At the r2SCAN+rVV10 level, single Sr atom on freestanding 1H-phase MoSe₂ monolayer with two Se vacancies on opposite faces at nearest sites (adsorbed state, relaxed) shows a Sr Bader charge of 1.50 e, a site-projected moment of Sr (Hirshfeld scheme) of 0.00 μ_B, a net spin moment of 0.0 μ_B, a shortest Sr–Se interatomic distance of 3.28 angstrom and a shortest Sr–Mo interatomic distance of 3.30 angstrom.